{"formula": "Al3Ga3N4P2", "sg": "P3m1", "case": "-1.5% uniaxial strain along [11-20]", "xc": "r²SCAN", "lattice constant a [Å]": 3.351, "c [Å]": 16.76, "ρ [g/cm3]": 4.199, "mean nearest-neighbour (NN) spacing [Å]": 2.002, "d_min(Ga–first shell) [Å]": 1.976, "maximum distance from Ga to its first-shell neighbors [Å]": 2.207}